With r²SCAN+rVV10, we obtain for Fr4SnBi2Te (Cm) an atomic volume of 58 Å³/atom.

Calculations on Be5 N10 P4 (P4̄) with PBE yield a heat of formation of -0.8 eV/atom.

With r2SCAN, we obtain for NaZn4Sb2As (R-3m) a heat of formation of -0.2 eV/atom.

Calculations on Cr1 Fe1 O6 Rh2 (R3) (start: r²SCAN) with spin-polarised G₀W₀@r²SCAN (with PBEsol+U's spin-orbit coupling added) yield an Eg (r²SCAN+G₀W₀+SOC) of 1.62 eV, an exchange splitting of the conduction band edge from G0W0 on top of r2SCAN including spin-orbit coupling of 0.85 eV and a position of the lowest empty d state relative to the CBM from r²SCAN-based G₀W₀ with spin-orbit coupling of 0.00 eV.

With PBE, we obtain for B3 Be4 Co1 Ni2 (Cmc2₁) a bulk modulus B of 200 GPa.

With HSE06, we obtain for titania (TiO₂) (C2) a calculated smallest valence-to-conduction band separation at the same k-point of 4.35 eV, a density of 2.30 g/cm^3 and a decomposition energy (negative if stable) of 141 meV per atom. Experimentally, TiO2 (anatase, I41/amd) has a smallest direct gap of 3.5 eV. Experimentally, TiO2 (tetragonal) has a density of 4.25 g/cm³ (theoretical (fully dense)).

Calculations on K4Ac7Cl25 (P21/m) with r2SCAN yield a calculated bandgap of 5.5 eV.

With r²SCAN+rVV10, we obtain for Na4 O5 U1 (I4/m) a net magnetic moment μ of 0.0 μB/atom.